B at the Σ9 (221)[1-10] symmetric tilt grain boundary in bcc W, substituting for W, 1.11 solute atoms per nm² by r²SCAN + Landauer transport (remark: this method missed its lab check on pure metals' clean boundaries; may not be converged) → impurity-induced excess boundary resistance (resistance × area) 0.17 fΩ m², resistance-area product 2.01 fΩ m², mean electron reflectivity 62.6 %, Landauer conductance per unit area 0.3112 ×10¹⁵ S/m²
elementary step H$_2$O$_2$(ad) → OOH(ad) + H(ad) on acac-modified Ir(111) (ligand density 3.1 nm⁻²), 1.61 nm² cell, acac: acetylacetonate by rev-vdW-DF2 (remark: the layer has a lower arrangement that the search missed; the search may have missed a lower arrangement of the layer) → r(O···H) of the scissile bond in the transition structure 1.36 Å, TS imaginary mode frequency with a frozen slab (absolute value) 700 1/cm, net atomic Bader charges summed over the adsorbate in the transition state -0.24 e, ZPE difference between transition state and initial state -0.17 eV
(101) surface of α-cristobalite SiO$_2$ with a single-silanol density of 4.9 per nm², one impact of a neutral 50 eV Ar atom, incident along the normal, on a line that passes 0.60 Å from H 0.1 Å above the top and 1.31 Å from O 0.3 Å below the top, slab at 0 K by r²SCAN molecular dynamics (remark: the total energy wasn't well conserved; the slab is thin for this impact; one trajectory, not a mean) → kinetic energy of the remaining atoms at the end of the simulation (273 fs) 10.03 eV, rise in the system's potential energy when the run ends at 273 fs 16.61 eV, energy transferred to the surrounding solid, modelled by damping, over the full 273 fs trajectory 24.44 eV
bare Ge(100) slab with p(2×2) dimer buckling, C atom (in C2H6N; bonded to 3 H and N; one of 2 alike) of reacted Ta(NMe2)5 (split into C8H24N4Ta (on Ge) and C2H6N (on Ge)), coverage 0.78 per nm² by r²SCAN on r²SCAN+rVV10 geometries (remark: other products may be lower) → Bader charge on C in the ground state 0.36 e, Bader charge of C with the core hole (hole charge included) -0.77 e, ΔN$_{Bader}$ of the adsorbate (core-hole state minus ground state, overestimates charge transfer) 0.17
an O vacancy in amorphous In-Ga-Sn oxide (In:Ga:Sn = 1:1:1), 12 sampled sites that can trap electrons, Fermi level at the conduction band minimum by HISS (remark: a learned potential made the glass; not checked against measurements) → share of sites most stable in charge state +2 67 %, share of sites most stable in charge state 0 33 %
a parallel bilayer of CdI2-type ZnBr2 on ZrS2 sliding from AbC AbC to AbC BcA stacking, sites lettered from the bottom, anions in capitals, strained to a common lattice by DFT-LDA (remark: not checked against measurements; the LDA lacks long-range dispersion) → interlayer binding energy, AbC AbC stacking 9.81 meV/Å²
ordered Hf$_{0.5}$Zr$_{0.5}$O$_2$ (Pc), Cr atom occupying a Hf lattice site, polar orthorhombic phase, Hf and Zr in alternate (001) planes, charge -1, spin 3/2, about C1 symmetry, nucleus: O with 1 Cr at 2.10 Å, 2 Zr at 2.13 to 2.30 Å and 1 Hf at 2.24 Å, 2.1 Å from the atom with the most spin by r²SCAN on HSE06 geometries → net spin within the atom's Voronoi cell 0.010 electrons
initially bare (1$\bar{1}$02) surface of α-Al$_2$O$_3$ after O → 2 Cl exchange at 6.6 O sites per nm², 1.22 nm² cell by r²SCAN+rVV10 (remark: a rebuilt layer, which a real surface needn't reach) → back bonds broken per computational cell 5
amorphous In-Ga-Zn-O (In:Ga:Zn = 2:1:3), O atom (bonded to 2 In, 1 Ga and 1 Zn; 3.02 Å from the defect) at interstitial H (charge -1; as a hydroxyl; nearest metals Zn at 2.5 Å, Zn at 2.5 Å, In at 2.7 Å, Ga at 2.7 Å and Zn at 3.2 Å) by r2SCAN meta-GGA (remark: not checked against measurements; a learned potential made the glass; it may ionize in a larger cell; metals trap two of the electrons, and in HSE06 such forms are almost never as stable as charge +1; without the cell's charged background, about 0.2 eV higher per unit of positive charge; with the core hole its sign may differ) → O 1s binding energy shift in the initial-state approximation, relative to the O mean in the pristine film 0.01 eV, O 1s binding energy shift in the initial-state approximation, relative to the same atom without the defect -0.35 eV
SiO$_2$ on unstrained Si$_{0.75}$Ge$_{0.25}$(001), Ge dangling bond (backed by two Si and one Ge) (charge -1; 1.0 Å into the Si0.75Ge0.25 from the interface; nearest its centre are Ge at 0.0 Å, Si at 2.4 Å and Si at 2.5 Å) in a stack by PBEsol on HSE06 geometries (remark: atoms' shifts narrowly missed their lab check; one small model of the interface; the alloy is an ordered stand-in) → change in initial-state O 1s binding energy caused by the defect at one atom 3.2 Å from its centre -0.27 eV, change in initial-state O 1s binding energy caused by the defect at one atom 3.3 Å from its centre -0.29 eV, change in initial-state Si 2p binding energy caused by the defect at one atom 3.6 Å from its centre -0.36 eV, change in initial-state Si 2p binding energy caused by the defect at one atom 3.7 Å from its centre -0.36 eV, change in Si 2p binding energy on introducing the defect (initial-state model, 2-atom average for the lower-valued of 2 kinds of site 3.8 Å from the defect centre) -0.37 eV, change in Si 2p binding energy on introducing the defect (initial-state model, single atom, higher in value of 2 kinds of site 3.8 Å from the defect centre) -0.25 eV
*CH$_3$CH$_2$CH$_2$ → *CH$_3$CHCH$_2$ + *H over Rh(100) by harmonic transition-state theory on r²SCAN+rVV10//rev-vdW-DF2 (remark: the same calculation in rev-vdW-DF2 missed its lab check on barriers) → lg(k$_{fwd}$/s⁻¹) at 200 °C 10.7, lg(k$_{fwd}$/s⁻¹) at 300 °C 11.1, lg(k$_{fwd}$/s⁻¹) at 400 °C 11.3, log10(k$_{rev}$/s⁻¹) at 300 °C, per site at unit coverages 5.3
decomposition of Co(CH$_2$CHCH$_2$)(CO)$_3$* to Co(CO)$_3$* + CH$_2$CHCH$_2$* on CH$_2$CHCH$_2$-covered Co/Si-terminated CoSi(100) at 2.6 CH$_2$CHCH$_2$/nm², 1.56 nm² cell by harmonic transition-state theory on RPBE//rev-vdW-DF2 (remark: may be too fast, as any rise to the separated fragments isn't counted; the reactant is unbound in this method, so this means little) → lg(k$_{fwd}$/s⁻¹) at 200 °C 3.4, lg(k$_{fwd}$/s⁻¹) at 300 °C 5.3, lg(k$_{fwd}$/s⁻¹) at 400 °C 6.6